Relaxed structures from a DFT study of these cases:
- a 2-atom Fe cluster on α-cristobalite SiO2(101) with 4.9 F per nm²
- a single Fe adatom on α-cristobalite SiO2(101) with 4.9 F per nm²
- a 3-atom Fe cluster on α-cristobalite SiO2(101) with 4.9 F per nm²
- a 4-atom Fe cluster on α-cristobalite SiO2(101) with 4.9 F per nm²
- a 5-atom Fe cluster on α-cristobalite SiO2(101) with 4.9 F per nm²
- a 6-atom Fe cluster on α-cristobalite SiO2(101) with 4.9 F per nm²

They can include metastable forms and reference structures, such as a clean host or a free molecule. Learned potentials proposed many of the starting structures, and made any amorphous part.

A slab (F8Fe6H8O56Si32, net moment 18 μB), relaxed in r2SCAN+rVV10 with the first 40 atoms held:
110
Lattice="12.8567 0 0 -2.0524 12.6918 0 0 0 26.7" pbc="T T F"
H 7.08 2.814 2
H 3.353 5.987 2
H -0.375 9.16 2
H 8.755 12.333 2
H 1.73 0.184 2.474
H 10.859 3.357 2.474
H 7.132 6.53 2.474
H 3.405 9.703 2.474
O 5.86 1.102 3.332
O 2.133 4.275 3.332
O 11.262 7.448 3.332
O 7.535 10.621 3.332
Si 6.589 2.542 3.355
Si 2.862 5.715 3.355
Si -0.866 8.888 3.355
Si 8.264 12.061 3.355
Si 2.254 0.294 3.843
O 9.267 0.518 3.774
Si 11.383 3.467 3.843
O 5.539 3.691 3.774
Si 7.656 6.64 3.843
O 1.812 6.864 3.774
Si 3.929 9.813 3.843
O 10.941 10.037 3.774
O 0 2.816 3.898
O 9.129 5.989 3.898
O 5.402 9.162 3.898
O 1.675 12.335 3.898
Si 5.232 0.017 4.345
O 2.383 1.84 4.29
Si 1.505 3.19 4.345
O 11.512 5.013 4.29
Si 10.634 6.363 4.345
O 7.785 8.186 4.29
Si 6.907 9.536 4.345
O 4.058 11.359 4.29
O 7.806 2.578 4.414
O 4.078 5.75 4.414
O 0.351 8.923 4.414
O 9.48 12.096 4.414
Si 5.379 4.897 4.844
Si 1.646 8.071 4.837
Si 10.78 11.236 4.848
Si 9.103 1.713 4.859
O 10.406 2.674 4.865
O 6.683 5.849 4.868
O 2.96 9.009 4.865
O -0.78 12.201 4.863
O 5.235 0.606 5.848
O 1.528 3.844 5.824
O 10.661 6.997 5.833
O 6.98 10.164 5.818
O 1.393 7.496 6.322
O 10.612 10.629 6.332
O 8.913 1.139 6.355
O 5.193 4.354 6.357
O 0.235 2.164 7.343
Si 0.964 3.601 7.31
Si 10.114 6.771 7.331
Si 6.371 10.076 7.305
Si 4.72 0.351 7.357
O 9.394 5.325 7.379
O 5.547 8.667 7.401
O 1.826 11.683 7.487
O 5.458 11.361 7.551
O 3.744 1.617 7.72
O -0.057 4.773 7.73
O 9.07 7.936 7.722
Si 5.798 4.582 7.84
O 3.504 6.988 7.782
Si 2.042 7.695 7.781
Si -1.614 10.793 7.818
O 11.001 0.65 7.913
Si 9.504 1.267 7.858
O -0.167 10.104 7.939
O 7.252 3.914 7.968
O 9.627 2.84 8.248
O 5.918 6.155 8.231
O 2.28 9.235 8.214
O -1.481 12.374 8.177
Si 12.516 0.999 8.296
Si 4.966 7.452 8.254
O 5.921 0.386 8.417
O 2.2 3.657 8.355
Si 8.789 4.2 8.357
O 11.337 6.836 8.388
O 7.599 10.02 8.363
Si 1.288 10.581 8.604
Si 3.534 2.85 8.711
Si -0.214 5.987 8.786
O 1.09 6.928 8.839
Si 8.892 9.161 8.766
O 10.207 10.085 8.839
O 8.594 0.494 8.928
O 4.79 3.832 8.864
Si 5.188 12.271 8.958
F -0.23 1.518 9.785
F 8.869 4.737 9.835
F 4.803 7.979 9.763
F 5.143 10.794 9.789
F 3.27 2.226 10.174
F -0.411 5.393 10.227
F 8.661 8.565 10.204
Fe 3.283 9.812 10.318
Fe 3.051 0.096 10.61
F 6.844 0.194 10.584
Fe 1.165 10.591 10.922
Fe 3.182 12.008 11.348
Fe 2.701 10.1 12.654
Fe 1.348 12.093 12.796

A slab (F8Fe6H8O56Si32, net moment 20 μB), relaxed in r2SCAN+rVV10 with the first 40 atoms held:
110
Lattice="12.8567 0 0 -2.0524 12.6918 0 0 0 26.7" pbc="T T F"
H 7.08 2.814 2
H 3.353 5.987 2
H -0.375 9.16 2
H 8.755 12.333 2
H 1.73 0.184 2.474
H 10.859 3.357 2.474
H 7.132 6.53 2.474
H 3.405 9.703 2.474
O 5.86 1.102 3.332
O 2.133 4.275 3.332
O 11.262 7.448 3.332
O 7.535 10.621 3.332
Si 6.589 2.542 3.355
Si 2.862 5.715 3.355
Si -0.866 8.888 3.355
Si 8.264 12.061 3.355
Si 2.254 0.294 3.843
O 9.267 0.518 3.774
Si 11.383 3.467 3.843
O 5.539 3.691 3.774
Si 7.656 6.64 3.843
O 1.812 6.864 3.774
Si 3.929 9.813 3.843
O 10.941 10.037 3.774
O 0 2.816 3.898
O 9.129 5.989 3.898
O 5.402 9.162 3.898
O 1.675 12.335 3.898
Si 5.232 0.017 4.345
O 2.383 1.84 4.29
Si 1.505 3.19 4.345
O 11.512 5.013 4.29
Si 10.634 6.363 4.345
O 7.785 8.186 4.29
Si 6.907 9.536 4.345
O 4.058 11.359 4.29
O 7.806 2.578 4.414
O 4.078 5.75 4.414
O 0.351 8.923 4.414
O 9.48 12.096 4.414
Si 9.104 1.718 4.845
Si 5.377 4.892 4.846
Si 1.649 8.063 4.849
Si 10.778 11.238 4.847
O 10.407 2.674 4.866
O 6.681 5.846 4.865
O 2.953 9.018 4.867
O -0.775 12.192 4.865
O 5.249 0.642 5.837
O 1.542 3.818 5.832
O 10.655 6.998 5.83
O 6.953 10.192 5.821
O 8.9 1.125 6.33
O 5.175 4.3 6.332
O 1.451 7.471 6.341
O 10.578 10.643 6.333
O 5.659 8.447 7.232
Si 4.695 0.378 7.33
O 0.235 2.104 7.309
Si 0.983 3.535 7.316
O 9.38 5.277 7.326
Si 10.101 6.721 7.317
Si 6.382 9.894 7.299
O 1.886 11.641 7.334
O 3.663 1.544 7.749
O -0.073 4.698 7.702
O 9.055 7.871 7.738
O 5.324 11.033 7.721
Si 9.506 1.27 7.823
Si 5.787 4.452 7.822
Si 2.076 7.639 7.825
Si -1.681 10.797 7.829
O 10.979 0.614 7.889
O 7.258 3.792 7.887
O 3.554 7 7.882
O -0.214 10.133 7.913
O 9.651 2.823 8.244
O 5.947 6.011 8.222
O 2.189 9.19 8.237
O -1.532 12.35 8.243
Si 12.485 0.994 8.308
Si 8.764 4.162 8.314
Si 5.074 7.354 8.26
Si 1.292 10.521 8.328
O 5.917 0.401 8.383
O 2.185 3.588 8.387
O 11.335 6.776 8.36
O 7.578 9.919 8.38
O 8.523 0.486 8.825
Si 3.497 2.753 8.813
O 4.805 3.684 8.834
Si -0.24 5.899 8.757
O 1.094 6.823 8.838
Si 8.885 9.079 8.8
O 10.181 10.027 8.834
Si 5.166 12.237 8.79
F 5.237 8.019 9.695
F 12.522 1.573 9.767
F 8.801 4.732 9.777
F 1.338 11.084 9.794
F 3.292 2.16 10.248
F -0.435 5.325 10.205
F 8.674 8.49 10.234
F 4.962 11.641 10.223
Fe 1.929 6.614 11.116
Fe 4.037 7.446 11.68
Fe 3.357 5.364 12.39
Fe 2.29 8.713 12.564
Fe 1.712 6.645 13.46
Fe 3.744 7.623 13.983

A slab (F8Fe6H8O56Si32, net moment 20 μB), relaxed in PBEsol with the first 40 atoms held:
110
Lattice="12.8567 0 0 -2.0524 12.6918 0 0 0 26.7" pbc="T T F"
H 7.08 2.814 2
H 3.353 5.987 2
H -0.375 9.16 2
H 8.755 12.333 2
H 1.73 0.184 2.474
H 10.859 3.357 2.474
H 7.132 6.53 2.474
H 3.405 9.703 2.474
O 5.86 1.102 3.332
O 2.133 4.275 3.332
O 11.262 7.448 3.332
O 7.535 10.621 3.332
Si 6.589 2.542 3.355
Si 2.862 5.715 3.355
Si -0.866 8.888 3.355
Si 8.264 12.061 3.355
Si 2.254 0.294 3.843
O 9.267 0.518 3.774
Si 11.383 3.467 3.843
O 5.539 3.691 3.774
Si 7.656 6.64 3.843
O 1.812 6.864 3.774
Si 3.929 9.813 3.843
O 10.941 10.037 3.774
O 0 2.816 3.898
O 9.129 5.989 3.898
O 5.402 9.162 3.898
O 1.675 12.335 3.898
Si 5.232 0.017 4.345
O 2.383 1.84 4.29
Si 1.505 3.19 4.345
O 11.512 5.013 4.29
Si 10.634 6.363 4.345
O 7.785 8.186 4.29
Si 6.907 9.536 4.345
O 4.058 11.359 4.29
O 7.806 2.578 4.414
O 4.078 5.75 4.414
O 0.351 8.923 4.414
O 9.48 12.096 4.414
Si 9.106 1.718 4.858
O 10.415 2.672 4.883
Si 5.377 4.893 4.854
O 6.686 5.846 4.883
Si 1.65 8.064 4.855
O 2.959 9.021 4.881
Si 10.782 11.237 4.856
O -0.768 12.195 4.882
O 5.287 0.652 5.838
O 1.581 3.774 5.867
O 10.66 6.97 5.85
O 6.926 10.151 5.85
O 5.14 4.316 6.349
O 1.435 7.475 6.344
O 8.895 1.122 6.351
O 10.579 10.655 6.354
Si 4.701 0.392 7.32
Si 6.359 9.898 7.346
O 1.853 11.677 7.315
O 0.151 2.233 7.426
Si 0.984 3.625 7.367
Si 10.157 6.77 7.383
O 5.585 8.474 7.369
O 9.353 5.36 7.458
O 3.66 1.58 7.693
O 0.104 4.912 7.715
O 9.109 7.97 7.723
O 5.31 11.074 7.733
Si 5.783 4.481 7.831
Si 2.017 7.675 7.841
Si 9.478 1.3 7.857
O 7.253 3.82 7.855
Si -1.684 10.861 7.852
O 10.954 0.635 7.956
O 3.474 6.962 7.956
O -0.224 10.17 7.97
O 2.235 9.246 8.207
O -1.509 12.434 8.218
O 9.612 2.849 8.285
O 5.906 6.031 8.283
Si 1.3 10.553 8.335
O 5.882 0.425 8.428
Si 12.458 1.047 8.37
Si 8.739 4.202 8.392
O 11.37 6.874 8.436
Si 4.987 7.354 8.368
O 7.559 9.953 8.432
O 2.171 3.568 8.522
Si 3.537 2.726 8.819
Si 8.904 9.138 8.82
Si 5.146 12.26 8.823
O 8.495 0.524 8.881
O 4.816 3.698 8.874
O 0.987 7.036 8.913
O 10.16 10.154 8.894
Si -0.352 5.819 9.04
F 11.229 4.631 9.511
F 1.388 11.103 9.816
F 12.511 1.519 9.883
F 8.584 4.668 9.896
F 5.026 7.904 9.851
F 3.369 2.08 10.254
F 8.717 8.528 10.263
F 4.937 11.658 10.265
Fe 1.462 4.352 10.752
Fe 1.104 6.607 10.872
Fe -0.704 4.81 11.323
Fe 2.587 5.44 12.459
Fe 0.812 3.71 12.905
Fe 0.422 5.947 12.971

A slab (F8Fe6H8O56Si32, net moment 20 μB), relaxed in rev-vdW-DF2 with the first 40 atoms held:
110
Lattice="12.8567 0 0 -2.0524 12.6918 0 0 0 26.7" pbc="T T F"
H 7.08 2.814 2
H 3.353 5.987 2
H -0.375 9.16 2
H 8.755 12.333 2
H 1.73 0.184 2.474
H 10.859 3.357 2.474
H 7.132 6.53 2.474
H 3.405 9.703 2.474
O 5.86 1.102 3.332
O 2.133 4.275 3.332
O 11.262 7.448 3.332
O 7.535 10.621 3.332
Si 6.589 2.542 3.355
Si 2.862 5.715 3.355
Si -0.866 8.888 3.355
Si 8.264 12.061 3.355
Si 2.254 0.294 3.843
O 9.267 0.518 3.774
Si 11.383 3.467 3.843
O 5.539 3.691 3.774
Si 7.656 6.64 3.843
O 1.812 6.864 3.774
Si 3.929 9.813 3.843
O 10.941 10.037 3.774
O 0 2.816 3.898
O 9.129 5.989 3.898
O 5.402 9.162 3.898
O 1.675 12.335 3.898
Si 5.232 0.017 4.345
O 2.383 1.84 4.29
Si 1.505 3.19 4.345
O 11.512 5.013 4.29
Si 10.634 6.363 4.345
O 7.785 8.186 4.29
Si 6.907 9.536 4.345
O 4.058 11.359 4.29
O 7.806 2.578 4.414
O 4.078 5.75 4.414
O 0.351 8.923 4.414
O 9.48 12.096 4.414
Si 9.104 1.715 4.865
O 10.417 2.671 4.893
Si 5.375 4.889 4.861
O 6.688 5.845 4.894
Si 1.649 8.061 4.861
O 2.96 9.021 4.891
Si 10.78 11.234 4.862
O -0.767 12.195 4.891
O 5.291 0.664 5.837
O 10.663 6.985 5.848
O 1.577 3.793 5.862
O 6.928 10.163 5.85
O 1.426 7.455 6.345
O 8.887 1.105 6.355
O 5.124 4.301 6.353
O 10.57 10.64 6.357
Si 4.688 0.393 7.313
O 5.585 8.455 7.343
Si 6.345 9.893 7.34
O 1.849 11.667 7.288
O 0.152 2.226 7.411
Si 0.977 3.631 7.362
O 9.361 5.337 7.429
Si 10.142 6.767 7.375
O 3.634 1.572 7.686
O 0.08 4.909 7.721
O 9.073 7.953 7.72
O 5.28 11.059 7.731
O 7.254 3.788 7.834
Si 5.781 4.455 7.833
Si 2.019 7.656 7.841
Si 9.479 1.276 7.863
Si -1.683 10.838 7.856
O 10.96 0.61 7.954
O 3.476 6.931 7.954
O -0.219 10.141 7.965
O 2.254 9.233 8.192
O -1.499 12.416 8.218
O 9.62 2.83 8.29
O 5.918 6.01 8.282
Si 1.309 10.538 8.316
O 5.864 0.422 8.432
Si 12.468 1.035 8.362
Si 8.74 4.184 8.372
O 11.346 6.877 8.444
Si 4.994 7.336 8.354
O 7.54 9.951 8.439
O 2.169 3.583 8.51
Si 3.516 2.72 8.818
Si 8.883 9.124 8.824
Si 5.126 12.246 8.828
O 8.489 0.497 8.885
O 4.817 3.672 8.883
O 0.981 7.037 8.921
O 10.155 10.127 8.897
Si -0.366 5.827 9.045
F 11.233 4.619 9.538
F 5.034 7.908 9.836
F 1.403 11.102 9.799
F 12.522 1.524 9.875
F 8.574 4.68 9.873
F 3.332 2.066 10.252
F 8.695 8.501 10.268
F 4.91 11.634 10.27
Fe 1.434 4.439 10.858
Fe 1.054 6.713 10.933
Fe -0.762 4.88 11.401
Fe 2.573 5.574 12.543
Fe 0.778 3.793 13.014
Fe 0.374 6.051 13.056
